Simulation summary

1. bare Co(0001), MoOCl4 adsorbed, 0.84 nm² cell: RPBE//r2SCAN+rVV10 (remark: not checked against measurements; the adsorbed molecule has a nearly broken bond) molecular adsorption energy (negative if bound) -1.29 eV
2. amorphous SiO2 with 4.1 OH/nm², tetrakis(dimethylamido)hafnium adsorbed on a full inhibitor layer of benzotriazole (bound by benzotriazole + OH* → C6H4N3* + H2O; 2.1 per nm²), less one molecule per cell,, cell footprint 1.45 nm²: HSE06-D3(BJ)//r2SCAN+rVV10 (remark: not checked against measurements; one patch of a glass that a learned potential made; the reference layer relaxed to a lower form; the slab has a lower form) molecular adsorption energy (negative if bound) -0.85 eV
3. bare Mo(110) slab, Mo(CO)6 adsorbed on a full inhibitor layer of butanoic acid (bound by nPrCOOH → C4H7O* + O* + ½ H2; 3.9 per nm²), less one molecule per cell,, cell footprint 1.54 nm²: rev-vdW-DF2//r2SCAN+rVV10 (remark: not checked against measurements; it binds more strongly between the inhibitors) molecular adsorption energy (negative if bound) -0.55 eV
4. m-ZrO2(-111) hydroxylated with 4.5 bridging OH nm⁻², HfCl4 adsorbed on a full inhibitor layer of acetylacetone (enol) (bound by Hacac + OH* → C5H7O2* + H2O; 3.0 per nm²), less one molecule per cell,, cell footprint 1.33 nm²: HSE06-D3(BJ)//r2SCAN+rVV10 (remark: not checked against measurements; the reference layer relaxed to a lower form) molecular adsorption energy (negative if bound) -2.32 eV